{"compound": "gaseous NiCpF", "system": "name: (cyclopentadienyl)fluoronickel", "method": "ωB97M-V//ωB97X-D3(BJ)", "remark": "not checked against measurements; spin-contaminated", "IP_vert [eV]": 9.02, "adiabatic ionisation energy [eV]": 8.74}
{"compound": "gaseous NbMe2", "system": "name: dimethylniobium", "method": "PBE0-D3(BJ)//ωB97X-D3(BJ)", "remark": "not checked against measurements", "IP_vert [eV]": 6.90, "adiabatic ionisation energy [eV]": 6.67, "EA (vertical) [eV]": 0.34}
{"compound": "gaseous SF2", "system": "name: sulfur difluoride", "method": "CCSD(T)//ωB97X-D3(BJ)", "remark": "not checked against measurements", "IP_vert [eV]": 10.29, "negative-ion vertical detachment energy [eV]": 3.20}
{"compound": "gaseous SeCl(NCO)", "system": "name: chloro(isocyanato)selenium", "method": "PBE0-D3(BJ)//ωB97X-D3(BJ)", "remark": "not checked against measurements", "IP_vert [eV]": 9.05, "adiabatic ionisation energy [eV]": 8.89, "EA (vertical) [eV]": 0.82, "electron affinity E(optimized neutral) − E(optimized anion) [eV]": 2.36, "negative-ion vertical detachment energy [eV]": 3.67}
{"compound": "gaseous ZnMe(NiPr2)", "system": "name: (diisopropylamido)(methyl)zinc", "method": "r2SCAN-D4//ωB97X-D3(BJ)", "remark": "not checked against measurements", "IP_vert [eV]": 7.06, "adiabatic ionisation energy [eV]": 6.84}
{"compound": "gaseous TaHF", "system": "name: fluorohydridotantalum", "method": "B2GP-PLYP-D3(BJ)//ωB97X-D3(BJ)", "remark": "not checked against measurements; a ground state's spin is unsure", "IP_vert [eV]": 7.80, "adiabatic ionisation energy [eV]": 7.50}
{"compound": "gaseous InH2(NEt2)", "system": "name: (diethylamido)dihydridoindium", "method": "ωB97M-V//ωB97X-D3(BJ)", "remark": "not checked against measurements", "IP_vert [eV]": 7.73, "adiabatic ionisation energy [eV]": 7.12, "electron affinity E(optimized neutral) − E(optimized anion) [eV]": 0.45, "negative-ion vertical detachment energy [eV]": 1.22}
{"compound": "gaseous InCl3(AsH3)", "system": "name: (arsine)trichloroindium", "method": "ωB97M-V//ωB97X-D3(BJ)", "remark": "not checked against measurements", "IP_vert [eV]": 10.93, "EA (vertical) [eV]": 0.43, "AEA to a weakly bound anionic complex of fragments [eV]": 2.01, "VDE of the anionic complex of weakly interacting fragments [eV]": 3.49}
{"compound": "gaseous BiS", "system": "name: bismuth monosulfide", "method": "CCSD(T)//ωB97X-D3(BJ)", "remark": "not checked against measurements", "IP_vert [eV]": 7.60, "adiabatic ionisation energy [eV]": 7.69, "EA (vertical) [eV]": 1.33, "electron affinity E(optimized neutral) − E(optimized anion) [eV]": 1.55, "negative-ion vertical detachment energy [eV]": 1.49}
{"compound": "gaseous Si(CF3)Cl3", "system": "name: trichloro(trifluoromethyl)silane", "method": "ωB97M-V//ωB97X-D3(BJ)", "remark": "not checked against measurements", "IP_vert [eV]": 12.01, "adiabatic ionisation energy [eV]": 10.84, "negative-ion vertical detachment energy [eV]": 2.90}
{"compound": "gaseous InMe2(nBu)", "system": "name: butyldimethylindium", "method": "r2SCAN-D4//ωB97X-D3(BJ)", "remark": "not checked against measurements", "IP_vert [eV]": 8.15, "adiabatic ionisation energy [eV]": 7.19, "electron affinity E(optimized neutral) − E(optimized anion) [eV]": 0.37, "negative-ion vertical detachment energy [eV]": 1.06}
{"compound": "gaseous BBrI2", "system": "name: bromodiiodoborane", "method": "PBE0-D3(BJ)//ωB97X-D3(BJ)", "IP_vert [eV]": 9.20}
{"compound": "gaseous SnHMe2", "system": "name: hydridodimethyltin", "method": "B2GP-PLYP-D3(BJ)//ωB97X-D3(BJ)", "remark": "not checked against measurements", "IP_vert [eV]": 7.49, "adiabatic ionisation energy [eV]": 6.64, "EA (vertical) [eV]": 0.94, "electron affinity E(optimized neutral) − E(optimized anion) [eV]": 1.59, "negative-ion vertical detachment energy [eV]": 2.01}
{"compound": "gaseous SiHFI2", "system": "name: fluorodiiodosilane", "method": "CCSD(T)//ωB97X-D3(BJ)", "IP_vert [eV]": 9.80, "adiabatic ionisation energy [eV]": 9.56}
{"compound": "gaseous Mo(OMe)", "system": "name: methoxomolybdenum", "method": "r2SCAN-D4//ωB97X-D3(BJ)", "remark": "not checked against measurements; an electronic state is unsure", "IP_vert [eV]": 7.36}
{"compound": "gaseous GaCl2(NEtMe)", "system": "name: dichloro(ethylmethylamido)gallium", "method": "r2SCAN-D4//ωB97X-D3(BJ)", "remark": "this method's mean absolute error is over its lab check's limit", "IP_vert [eV]": 8.45}